First-principles data

Compound; System; Theory; Remark; Result
p(2×2)-O/Ir(111) (0.25 ML, fcc hollow); "surface O atom (bonded to 2 Si of the adsorbate; 1.3 Å above the adsorbate-free surface's top heavy atom) beside reacted Si2H6 (split into HOSi (with O from the slab, on Ir), 4 × H (on Ir) and SiH (on Ir and O)), coverage 0.98 per nm²"; RPBE ΔSCF on r2SCAN+rVV10 geometries; "its lab check passed, but had no case like this; other products may be lower"; O 1s XPS peak position on a Fermi-referenced binding-energy scale calibrated with one measured line 530.72 eV
uncovered Mo(110) compared with a NH2/NH3 (3:1)-terminated AlN(0001) surface, one group per top Al atom; "initial uptake of MoO2Cl2 after the inhibitor 3-hexyne (100 Pa; a full layer wherever it stays), precursor at 10 Pa"; transition-state theory on r2SCAN+rVV10 (no better than guessing on published processes); "this method missed its lab check on sticking probabilities; first steps on ideal surfaces, not a film's selectivity; the limits are for a further step that takes 1 s or no time; this approach missed its lab check on selectivity; uptake on AlN is rough; uptake on Mo(110) is rough"; "lower bound on the base-10 logarithm of the uptake rate on Mo(110) relative to AlN at 250 °C -1.1; lower bound on the base-10 logarithm of the uptake rate on Mo(110) relative to AlN at 400 °C -0.6; lower bound on the base-10 logarithm of the uptake rate on Mo(110) relative to AlN at 550 °C -0.3; upper bound for the uptake rate on Mo(110) relative to that on AlN, as log10, at 250 °C 2.2; upper bound for the uptake rate on Mo(110) relative to that on AlN, as log10, at 400 °C 1.9; upper bound for the uptake rate on Mo(110) relative to that on AlN, as log10, at 550 °C 1.8"
gaseous (1,5-cyclooctadiene)dimethylplatinum (PtMe2(cod)); Pt atom (bonded to 6 C), isolated molecule; PBEsol ΔSCF on r2SCAN+rVV10 geometries; "its lab check passed, but lacked some of these elements; less sure for a transition metal in a compound"; core-level Pt 4f7/2 binding-energy shift (relative to Pt bonded to 8 C in gaseous Pt(MeCp)Me3) -0.70 eV
HCl* on Ni(111); -; r2SCAN+rVV10//rev-vdW-DF2; the same calculation in rev-vdW-DF2 missed its lab check; chemisorption or physisorption energy (negative if bound) -0.32 eV
low-density a-InGaZnO4 model with ρ = 5.24 g·cm⁻³; "Zn atom (with a share of the trapped electrons; neighbours O at 1.93 and 1.96 Å; nearest metal In at 2.60 Å; 1.67 Å from the defect) at an O vacancy (charge 0; the missing O was bonded to 1 In, 1 Ga and 1 Zn; nearest metals Zn at 1.7 Å, In at 1.7 Å, Ga at 2.8 Å, In at 3.1 Å and Ga at 3.3 Å)"; r²SCAN; "such values missed their lab check; a learned potential made the glass"; "⁶⁷Zn quadrupolar coupling constant C_Q 43.5 MHz; quadrupolar asymmetry 0.25"
surface reaction Al(Me-amd)I(ads) → Al(Me-amd)(ads) + I(ads) on RhAl(110) with mixed Al/Rh termination; Me-amd: N,N'-dimethylacetamidinate; rev-vdW-DF2; "this method missed its lab check; a pose with a barely broken bond is lower"; activation energy from the adsorbed reactant 0.01 eV
(O2)_i in a-Ga2O3; charge -1, as a superoxide ion, with O bonded to Ga at 1.91 Å, and O bonded to Ga at 2.13 Å; r²SCAN; a learned potential made the glass; "O–O bond distance 1.322 Å; wavenumber of the highest harmonic normal mode of the defect in a frozen host 1169 cm^-1; avg. Bader charge per atom of that O -0.36 e"
H2 adsorbed on O-precovered Mo(110) with 8.0 O atoms per nm²; 1.12 nm² cell; rev-vdW-DF2; -; "q_Bader(ads) 0.00 e; work-function difference between the surface with and without the adsorbate -0.02 eV; highest adsorbate normal-mode frequency (harmonic approximation) 4270 cm^-1"
interstitially incorporated Mo in amorphous GeSe2; mean over cells' lowest sites; r²SCAN; "not checked against measurements; a learned potential made the glass; the guest binds to a flaw of the glass in some cells"; trap level E_t − E_v (0/+) 0.35 eV
BN* on Rh(111); -; rev-vdW-DF2; this method missed its lab check; formation energy taking BH3(g), NH3(g) and H2(g) as reference states -0.71 eV
a Ga dangling bond (backed by three N) near the interface of SiO2 on the polar faces of Al0.25Ga0.75N; 0.6 Å into the Al0.25Ga0.75N from interface 1, the metal face, (0001), of Al0.25Ga0.75N against SiO2, total charge 0, reaction: Ga• + H2O → Ga-OH + H; RPBE; "one path at one site in one model; the released atom ends up bonded, not free; may include a change elsewhere in the stack; the reactants have a lower arrangement; the products have a lower arrangement; not checked against measurements"; E_FS − E_IS 1.43 eV
Mo adatom on a free-standing 1H-TaS2 monolayer with a V_S2 column vacancy (top and bottom S of the same column missing); -; RPBE on rev-vdW-DF2 geometries; the same calculation in r2SCAN+rVV10 missed its lab check; "depth of the deepest binding site below the free-atom energy (positive if bound) 4.50 eV; relative energy of the permeation transition state (reference: isolated atom) -1.99 eV; energy relative to an adatom on the pristine sheet at its deepest site -0.66 eV; transition-state energy for passing through the sheet, relative to an adatom on the pristine sheet 1.85 eV"
wurtzite Al0.75Sc0.25N with Zr on 12.5% of the cation sites and compensating vacancies on 4.17% of the cation sites; stress-free, one quasi-random Al28Sc12Zr6N48 cell, lowest unconstrained path found for polarization reversal in 48 formula units; PBEsol; not checked against measurements; ferroelectric switching barrier 28.9 meV per formula unit
reaction RuCp2* → Ru(Cp)* + (Cp)* on Ru(0001) precovered with 10.1 H per nm²; 1.59 nm² cell; r2SCAN+rVV10//rev-vdW-DF2; "the same calculation in rev-vdW-DF2 missed its lab check on clean surfaces' barriers; the search may have missed a lower arrangement of the layer; DFT didn't follow the whole path"; "activation energy from the adsorbed reactant 1.40 eV; transition-state energy referenced to the vapor-phase reactant 0.21 eV"
interstitial O at the asymmetric 52.2° grain boundary (3 -4 0)/(2 -11 10) (Σ75) in fcc Cu; site ranked 3 of 96 from the most stable by a learned potential, 1.04 solute atoms per nm²; LAK + Landauer transport; "the same calculation in r2SCAN missed its lab check on pure metals' clean boundaries; may depend on the cell's size"; "increase in resistance-area product over the clean boundary 0.121 fΩ m²; RA 0.322 fΩ m²; mean probability of electron backscattering at the interface 27.3 %; Landauer–Büttiker conductance per unit area 0.8476 ×10¹⁵ S/m²"
alpha-quartz SiO2; (Ge(Si)–K(i)) defect complex, charge +1, atom: O with 1 Si at 1.63 Å, 1 Ge at 1.75 Å and 1 K at 2.86 Å, 1.8 Å from the defect; PBEsol ΔSCF on r2SCAN geometries; such values missed their lab check; ΔBE(O 1s) vs. defect-free bulk 0.77 eV